First-principles data

UAs (space group R-3m) by r²SCAN -> theoretical band gap with SOC 0.00 eV; vs experimental value: UAs (Fm-3m): band gap 0 eV (a metal, no gap)